First-principles data

Crystal; Symmetry; Case; Functional; Remark; Result
Al3 Sc1; Pm3̄m, cubic; point defect Pd_Al, chemical-potential range limited by precipitation of the pure elements or by vacancies forming spontaneously, without other compounds as competing phases; PBEsol on r2SCAN geometries; not checked against measurements; "heat of solution of bulk palladium at the Al-rich limit -1.23 eV; heat of solution of bulk palladium at the Sc-rich limit -1.86 eV"
Mo; Im3̄m, cubic; one bromine atom captured by a single vacancy, Br neighboring 14 Mo, incl. vacancy formation, μ_Br from HBr with H₂ as product; r²SCAN; not checked against measurements; "energy of solution ΔE_sol (ZPE not included) 4.03 eV; zero-point-corrected energy of solution ΔE_sol 4.02 eV"
amorphous Si:H at 10 at.% H concentration (cell composition H₁₂Si₁₀₈); -; one HF molecule, deepest energy well in a single cell, centered 2.64 Å from the closest atom of the undisturbed matrix, with a closest contact of 2.40 Å between H and Si; r2SCAN+rVV10; "not checked against measurements; a learned potential made the glass; for the intact gas, which may also react with the glass"; "energy of solution from the gas phase (negative if energetically favourable) -0.36 eV; vibrational zero-point contribution to the solution energy E_sol 0.04 eV"
C1 W1; P6̄m2, hexagonal; point defect Ruᵢ; r²SCAN; not checked against measurements; E_sol(Ru) vs. bulk Ru 10.93 eV
reduced-density amorphous SiO₂; -; one CO molecule, deepest energy well in a single cell, centered 3.05 Å from the closest atom of the undisturbed matrix, with a closest contact of 2.93 Å between C and O; r2SCAN+rVV10; "not checked against measurements; the glass is a bond-switching model"; "energy of solution from the gas phase (negative if energetically favourable) -0.27 eV; vibrational zero-point contribution to the solution energy E_sol 0.03 eV"
Si₃₂C₁₆O₄₈H₃₂ supercell representing OSG (SiCOH) with one CH₂ bridge per three oxygen bridges; -; one HCl molecule, deepest energy well in a single cell, centered 2.78 Å from the closest atom of the undisturbed matrix, with a closest contact of 1.92 Å between H and O; PBE0-D3(BJ) on r2SCAN+rVV10 geometries; "not checked against measurements; the glass is a bond-switching model"; energy of solution from the gas phase (negative if energetically favourable) -0.49 eV
W; Im-3m; Ru on W's site; r²SCAN; not checked against measurements; E_sol(Ru) vs. bulk Ru 0.87 eV
an extra Co atom in amorphous Si2N2O; -; charge +1, Fermi level at mid-gap, mean over cells' lowest sites; r2SCAN+rVV10 on r2SCAN geometries; "not checked against measurements; a learned potential made the glass; the guest binds to a flaw of the glass in some cells"; "insertion energy relative to bulk Co 2.02 eV; solution energy relative to an isolated Co atom -2.87 eV"
one Rh interstitial in FSG (SiOF) with 7% F; -; q = +2, midgap Fermi level, mean over the most stable site in each supercell; r2SCAN+rVV10 on r2SCAN geometries; "not checked against measurements; the glass is a bond-switching model"; "insertion energy relative to bulk Rh 6.30 eV; solution energy relative to an isolated Rh atom 0.51 eV"
extra Al atom in amorphous sp²-bonded BN; -; q = +3, midgap Fermi level, mean over the most stable site in each supercell; PBEsol on r2SCAN geometries; "not checked against measurements; the glass is a bond-switching model; the glass settled further in some cells"; "insertion energy relative to bulk Al 0.40 eV; solution energy relative to an isolated Al atom -3.41 eV"
Si₃₂P₄O₇₄ model of phosphosilicate glass with one phosphorus atom per eight silicon atoms; -; one HF molecule, deepest energy well in a single cell, centered 2.43 Å from the closest atom of the undisturbed matrix, with a closest contact of 1.53 Å between H and O; r2SCAN+rVV10; "not checked against measurements; the glass is a bond-switching model"; "energy of solution from the gas phase (negative if energetically favourable) -0.80 eV; vibrational zero-point contribution to the solution energy E_sol 0.07 eV"
Hf1 N1; Fm3̄m, cubic; point defect Al_N; RPBE on r2SCAN geometries; not checked against measurements; E_sol(Al) vs. bulk Al and N₂ 7.45 eV
Nb; Im3̄m, cubic; one nitrogen atom captured by a single vacancy, N neighboring 6 Nb, incl. vacancy formation, μ_N from N₂(g); RPBE on rescaled r2SCAN geometries; not checked against measurements; "energy of solution ΔE_sol (ZPE not included) 0.30 eV; zero-point-corrected dissolution energy (zero-point term from r²SCAN) 0.33 eV"
Rb_i in a-SiCN:H ([H] = 39 at.%); -; q = +1, midgap Fermi level, mean over the most stable site in each supercell; r²SCAN; "not checked against measurements; the glass is a bond-switching model; the glass settled further in some cells"; "insertion energy relative to bulk Rb -0.76 eV; solution energy relative to an isolated Rb atom -1.50 eV"
an extra Ge atom in amorphous SiO2; -; charge 0, mean over cells' lowest sites; r2SCAN+rVV10 on r2SCAN geometries; "not checked against measurements; a learned potential made the glass"; "insertion energy relative to bulk Ge 2.56 eV; solution energy relative to an isolated Ge atom -1.50 eV"
Zr; P6₃/mmc, hexagonal; point defect Mo_Zr; r²SCAN; not checked against measurements; E_sol(Mo) vs. bulk Mo 1.24 eV